Task: estimate the r2SCAN on r2SCAN+rVV10 geometries result for a surface Ti atom (bonded to 5 N, and to S of the adsorbate; level with the adsorbate-free surface's top heavy atom) beside intact adsorbed COS on bare TiN(100) (coverage 0.86 per nm²).
Answer: Bader charge of Ti (ground state) 1.85 e and Bader charge of Ti (with the core hole, counting its charge) 1.47 e

Q: What does r2SCAN on HSE06 geometries give for the (N_O–Li_Ga) defect complex in monoclinic gallium oxide (charge 0, spin 1/2, on the O site with 3 Ga at a mean 1.91 Å and the Ga site with 6 O at a mean 2.00 Å, about C1 symmetry, nucleus: O with 3 Ga at 1.83 to 1.99 Å, 2.63 Å from the atom with the most spin) (remark: in a test radical the isotropic part was over 25% off the all-electron value)?
A: The isotropic ¹⁷O hyperfine coupling a is -7.83 MHz and the axial ¹⁷O hyperfine coupling b (A∥ = a + 2b) is -4.42 MHz.

Q: What does harmonic transition-state theory on rev-vdW-DF2 give for the dissociation of adsorbed SiH3CH3 into adsorbed SiH2CH3 and H on Ni/Si-terminated NiSi(111) at a preadsorbed Si coverage of 2.6 nm⁻² (simulation cell of 1.16 nm² in the surface plane) (remark: this method missed its lab check on clean surfaces' barriers)?
A: The log10 of the forward rate constant in s⁻¹ (200 °C) is 8.3, the log10 of the forward rate constant in s⁻¹ (300 °C) is 8.8, the log10 of the forward rate constant in s⁻¹ (400 °C) is 9.1, the log10 of the backward rate constant in s⁻¹ (300 °C, per site at unit coverages) is 3.4 and the log10 of the reaction probability per collision from the gas (300 °C) is -3.3.

Q: What does RPBE on r2SCAN+rVV10 geometries give for a shorted capacitor of polar (Pca21) Hf0.5Zr0.5O2 (001) on Ti-ended TiN(111) and under W(110) (8 cation planes thick, ordered alloy, rock-salt TiN and bcc W strained to fit the film, abrupt single-domain model, polarization counted from cubic fluorite, polarized toward the top interface) (remark: not checked against measurements)?
A: The out-of-plane electric field in the film (negative if it opposes the polarization) is 5.2 MV/cm.

Q: What does hybrid DFT (HSE06) give for the point defect Te_O in alpha-alumina (R-3c) (N↑ − N↓ equivalent to 1 μB at q = +5 and 0 μB at q = +4, higher-lying local minimum at q = +4) (remark: it has rearranged away from the named sites; an unsure charge correction; such values missed their lab check)?
A: The emission width at 0 K (electron capture at charge +5) is 0.62 eV.

Q: What does r2SCAN+rVV10 give for 4H-SiC(000-1), with one H on each top C atom, after adsorbing 2.0 HF per nm² (0.98 nm² cell) (remark: a rebuilt layer, which a real surface needn't reach; from a provisional projection; on the hexagonally stacked one of this polytype's two terraces)?
A: The mean ICOHP of the intact back bonds to C before the modification (surface Si bonded to 1 F of the added atoms) is -7.27 eV and the mean ICOHP of the intact back bonds to C after the modification (surface Si bonded to 1 F of the added atoms) is -7.41 eV.

Task: estimate the DFT (r2SCAN) result for a Ga atom (bonded to 4 O; 3.89 Å from the defect) at an O vacancy (charge +2; the missing O was bonded to 3 In; nearest metals In at 2.4 Å, In at 2.6 Å, In at 2.8 Å, In at 2.8 Å and Ga at 2.9 Å) in amorphous oxide of In and Ga in the atomic ratio 3:1 (remark: not checked against measurements; a learned potential made the glass; without the cell's charged background, about 0.2 eV higher per unit of positive charge; with the core hole its sign may differ).
Answer: initial-state Ga 1s binding-energy shift (relative to its element's mean in the defect-free film) 0.05 eV and initial-state Ga 1s binding-energy shift (relative to the same atom without the defect) 0.09 eV

Q: What does r2SCAN+rVV10 give for the band of the symmetric B-H stretch of BH2 bonded to two Si (one mode per cell) at the reacting site after the step BH3(g) → BH2* + H* (at neighbouring atoms of two dimers in one row (bare Si and bare Si)) on otherwise H-covered Si(001)-2×1 (2.4 nm² cell) (remark: not checked against measurements; the product may have lower forms)?
A: The infrared intensity (per cell, field normal to the surface) is 5.3 km/mol.

Q: What does DFT-PBEsol give for Ga-doped layered hexagonal Zn0.67Mg0.33O with charge-compensating cation vacancies (Ga on 8.33%, vacancies on 4.17% of cation sites), layers held flat (σ = 0, single SQS configuration, Zn26Mg16Ga4O48) (remark: not checked against measurements)?
A: The lattice constant a is 3.433 Å and the lattice constant c is 4.353 Å.

Q: What does DFT (r2SCAN) give for an O atom (bonded to 3 In and 1 Zn; 3.43 Å from the defect) at an O vacancy holding two H (charge 0; as two H on metals; the missing O was bonded to 1 In, 1 Ga and 1 Zn; nearest metals Ga at 1.7 Å, Zn at 2.0 Å, In at 2.6 Å, Zn at 3.0 Å and In at 3.6 Å) in low-density non-crystalline InGaZnO4 (mass density 5.24 g/cm³) (remark: not checked against measurements; a learned potential made the glass; includes a lasting rearrangement of the glass; with the core hole its sign may differ)?
A: The initial-state O 1s binding-energy shift (relative to its element's mean in the defect-free film) is 0.15 eV and the initial-state O 1s binding-energy shift (relative to the same atom without the defect) is 0.16 eV.

Q: What does PBEsol on HSE06 geometries give for the point defect Mn_i in zincblende GeSi (F-43m) (an ordered alloy, charge +1, spin 2, about C3v symmetry, nucleus: Si with 4 Ge at 2.39 to 2.40 Å, 4.61 Å from the atom with the most spin, mean of 6 alike) (remark: the isotropic part lacks core polarization)?
A: The isotropic ²⁹Si hyperfine coupling a is -2.94 MHz and the axial ²⁹Si hyperfine coupling b (A∥ = a + 2b) is -0.28 MHz.

Q: What does hybrid DFT (HSE06) give for interstitial H near the interface of orthorhombic Hf0.5Zr0.5O2(100) on amorphous Al2O3 (5.4 Å into the amorphous Al2O3 from interface 2, bonded to 1 O at charge +1, bonded to 2 Al at charge -1, Fermi level at the VBM of orthorhombic Hf0.5Zr0.5O2, against H2 molecules) (remark: one site in one model; its depth differs with its charge; not checked against measurements)?
A: The formation energy (charge -1) is 4.92 eV.

Q: What does rev-vdW-DF2//r2SCAN+rVV10 give for the etch step *InF4 + HCl(g) → *InF4-Cl + H (on 1 F) (HCl splitting its H-Cl bond) on fluorinated bixbyite In2O3(111) (F: 10.1 nm⁻²) (periodic slab with a lateral area of 1.78 nm²) (remark: not checked against measurements; a barrierless path may exist; other bonds change too; the product isn't quite the equation's; the surface has many forms, and lower ones may exist)?
A: The reverse barrier is 0.34 eV.

Q: What does DFT-PBEsol give for the band of the bend of CH bonded to two C and Ru (mixed with the bend of CH bonded to two C and Ir; the 2nd highest in wavenumber of 6 such; one mode per cell) at the reacting site after the step RuCp2 → Ru(C5H5)* + C5H5* on bare Ir(111) (1.0 nm² cell) (remark: not checked against measurements; the product may have lower forms)?
A: The infrared intensity (per cell, field normal to the surface) is 0.0 km/mol.

Q: What does HSE06 ΔSCF on r2SCAN geometries give for an O atom (neighbours Ga at 1.84 Å (which has 4 O), Zn at 1.89 Å (4 O), Zn at 1.92 Å (4 O); H at 2.26 Å; 2.26 Å from the defect) at interstitial H (charge -1; as H on metal; nearest metals Ga at 1.5 Å, Ga at 2.6 Å, Zn at 2.9 Å, Zn at 3.0 Å and Ga at 3.1 Å) in amorphous oxide of Ga and Zn in the atomic ratio 1:2 (remark: not checked against measurements; a learned potential made the glass; usually not the lowest form at this charge; includes a lasting rearrangement of the glass; without the cell's charged background, about 0.2 eV higher per unit of positive charge)?
A: The core-level O 1s binding-energy shift (relative to its element's mean in the defect-free film) is -0.48 eV.

Q: What does rev-vdW-DF2 give for the reaction Al(C2H5)2(acac)* → Al(C2H5)2* + acac* on Al/Cu-terminated η2-CuAl(001) (axes b < c < a) (acac: acetylacetonate) (remark: this method missed its lab check; no saddle, and the path may rise further)?
A: The energy of the proposed path's top above the adsorbed reactant is 1.39 eV and the energy of the proposed path's top relative to the gas-phase reactant is -0.89 eV.

Q: What does DD-PBE0 on HSE06 geometries give for the point defect Ir_Hf in monoclinic hafnium oxide (P21/c) (charge 0, spin 1/2, about C1 symmetry, nucleus: Hf with 7 O at 2.05 to 2.29 Å, 3.35 Å from the atom with the most spin) (remark: hardly checked against measurements for such a metal; the isotropic part lacks core polarization)?
A: The isotropic ¹⁷⁷Hf hyperfine coupling a is 12.2 MHz and the axial ¹⁷⁷Hf hyperfine coupling b (A∥ = a + 2b) is 0.82 MHz.

Task: estimate the HSE06 ΔSCF on r2SCAN geometries result for a Zn atom (neighbours O at 1.89, 1.95, 1.96 and 1.96 Å; nearest metal In at 2.91 Å) in amorphous In-Ga-Zn oxide (In:Ga:Zn = 10:1:1) (defect-free, quenched sample 6) (remark: not checked against measurements; a learned potential made the glass).
Answer: core-level Zn 2p binding-energy shift (relative to its element's mean in the defect-free film) -0.57 eV

Q: What does optB86b-vdW on r2SCAN geometries give for Pt impurity in TaN (tantalum nitride) (P-62m) (chemical potentials bounded by the elemental phases or spontaneous vacancy formation, competing compounds not considered) (remark: not checked against measurements; may not be converged with the cell's size; this route is in doubt)?
A: The equilibrium activation energy of diffusion as an interstitial, from its most stable site (Ta-rich) is 6.52 eV and the equilibrium activation energy of diffusion as an interstitial, from its most stable site (N-rich) is 9.20 eV.

Q: What does HSE06-D3(BJ)//r2SCAN+rVV10 with a CCSD(T) cluster correction give for the etch step (*N)3SiF + HF(g) + H2O(g) → (*N)2SiF2 + *NH + H2O(g) (HF breaking the Si-N back bond, with H2O as the proton's relay) on a-Si3N4 with 4.3 NH2/nm² and 4.3 NH/nm² (at the Si atom initially bonded to one F (1.61 Å) and three N (1.74, 1.74, 1.75 Å), 1.74 Å bond cleaved, 1.16 nm² surface cell) (remark: r2SCAN+rVV10 missed its lab check on barriers; a higher saddle may lie on the way; a lower path may exist; its edge-sharing tetrahedra may be unusually reactive; one patch of a glass that a learned potential made; one site of one small amorphous model; the surface is metastable, as it has a lower form)?
A: The activation barrier (from the adsorbed state) is 2.36 eV.

Task: estimate the rev-vdW-DF2 result for the reaction HfCpCl3* + H* → HfCl3* + CpH* on Si-terminated HfSi(210) (axes b < c < a) (remark: this method missed its lab check; only an estimate, as no saddle converged).
Answer: activation barrier from the separately adsorbed reactants 2.36 eV

Q: What does optB88-vdW//rev-vdW-DF2 give for AlHF2 adsorbed on Al/Ru-terminated RuAl(110) (remark: the same calculation in rev-vdW-DF2 missed its lab check on binding energies)?
A: The harmonic free energy of adsorption at 10 Pa (200 °C) is -1.37 eV, the harmonic free energy of adsorption at 10 Pa (300 °C) is -1.11 eV and the harmonic free energy of adsorption at 10 Pa (400 °C) is -0.86 eV.

Q: What does r2SCAN+rVV10 give for the reaction H2O → OH* + H* (dissociative adsorption) on bare Pt(111) surface (1.07 nm² slab cell) (remark: its electronic state is in doubt)?
A: The H-O distance at the transition state (a bond that the reaction breaks) is 1.62 Å and the lower bound on the transition state's imaginary frequency is 520 cm-1.

Q: What does DFT (r2SCAN) give for an O atom (bonded to 2 In and 1 Ga; 3.93 Å from the defect) at interstitial H (charge -1; as a hydroxyl; nearest metals Zn at 2.3 Å, In at 2.5 Å, Zn at 2.5 Å, In at 2.7 Å and In at 3.0 Å) in non-crystalline In–Ga–Zn oxide with [In]:[Ga]:[Zn] = 3:1:1 (remark: such values missed their lab check; a learned potential made the glass; metals trap two of the electrons, and in HSE06 such forms are almost never as stable as charge +1)?
A: The quadrupole coupling C_Q of ¹⁷O is -3.85 MHz and the field-gradient asymmetry η is 0.77.

Task: estimate the DFT (r2SCAN) result for Al-site Co at the [1-10] symmetric tilt Σ3 (112) grain boundary in CsCl-type RhAl (substitutional at the most compressed Al site, one solute per 0.87 nm²) (remark: not checked against measurements).
Answer: segregation energy from a substitutional site in bulk RhAl (negative if bound) 0.16 eV

Q: What does r2SCAN + Kubo-Greenwood on PBEsol geometries give for amorphous Ti36Al24C40 (melt-quenched, atoms at rest) (remark: this method missed its lab check on glasses; some light atoms bonded to each other; not fully relaxed; a learned potential made the glass)?
A: The residual resistivity is 265 μΩ cm.

Task: estimate the HISS result for the (C_O–As_Si) defect complex in alpha-quartz silica (N↑ − N↓ equivalent to 0 μB at q = -1 and 1 μB at q = -2, higher-lying local minimum at q = -1) (remark: it has rearranged away from the named sites; one charge is never the lowest (negative U); the pair isn't bound at some charges; such values missed their lab check).
Answer: vertical photoionization energy (electron release from charge -2) 3.55 eV and vertical emission energy if radiative (hole capture at charge -2) 5.42 eV

Task: estimate the DFT-PBEsol result for layered hexagonal (held flat) GaN with Mg on 16.7% of the cation sites and Sn on 16.7% of the cation sites (stress-free, one quasi-random Ga32Mg8Sn8N48 cell) (remark: not checked against measurements).
Answer: energy relative to the wurtzite phase 329.5 meV per formula unit

Q: What does HSE06 on r2SCAN geometries give for an O atom (bonded to 1 In and 2 Ga; 3.82 Å from the defect) at interstitial H (charge -1; as H on metal; nearest metals Ga at 1.6 Å, In at 2.3 Å, Ga at 3.0 Å, In at 3.1 Å and Ga at 3.2 Å) in amorphous oxide of In and Ga in the atomic ratio 1:5 (remark: such values missed their lab check; a learned potential made the glass; usually not the lowest form at this charge)?
A: The quadrupole coupling C_Q of ¹⁷O is 3.54 MHz.

Task: estimate the r2SCAN molecular dynamics result for the recoil ejection of S from the surface of initially adsorbate-free Mo(110) slab with S added at an areal density of 3.6 nm⁻² (T = 0 K, cell area A = 0.84 nm², E_recoil = 7.057 eV, outward and ⊥ surface, outermost S bound to 4 substrate Mo atoms, single trajectory).
Answer: kinetic energy of the S along the normal (at 8.44 fs) 5.77 eV, kinetic energy of the S along the normal (at 18.48 fs) 3.59 eV, kinetic energy of the S along the normal (at 31.91 fs) 1.73 eV, kinetic energy of the S along the normal (at 47.54 fs) 1.00 eV, kinetic energy of the S along the normal (at 71.92 fs) 0.54 eV and kinetic energy of the S along the normal (at 101.64 fs) 0.35 eV

Q: What does PBEsol on r2SCAN geometries give for interstitially incorporated P in amorphous WSi2 (atom relaxed after insertion at the largest voids, unweighted mean over sites) (remark: not checked against measurements; a learned potential made the glass)?
A: The solution energy (against bulk P) is -0.10 eV.

Task: estimate the r2SCAN-D4/SMD//B3LYP-D4 result for the aqueous reaction HOCl + GeH2(OH)(GeH3) → HCl + GeH2(OH)(OGeH3) (undissociated molecules at 1 mol/L in pure water, no explicit solvent) (remark: checked against only a few measurements).
Answer: Gibbs energy of reaction at 25 °C -282.6 kJ/mol